At the PBEsol level, trigonal Lu2Ge2O5 (P-3m1) (remark: doubtful: it includes the strain energy of another functional's geometry) shows a ΔEf of -2.20 eV/atom.
According to OFR2, monoclinic Lu3Sc3P2As3Sb (Cm) has a computed bandgap of 0.00 eV.